We ran DFT-r2SCAN on cleavage fracture on a (0001) plane decorated with Hf_Ru substitutional defects in Ru [P63/mmc] (Γ_Hf = 3.95 nm⁻² (1 per 4 primitive 2D cells), cell charge q = 0, cleaved between atomic planes spaced by 2.13 Å) (remark: this method missed its lab check) and found that its segregation energy per Hf atom from the bulk to the relaxed fracture surface (negative for an embrittler) is -0.68 eV and its relative change in relaxed work of separation with respect to the pure crystal is -7.5 %.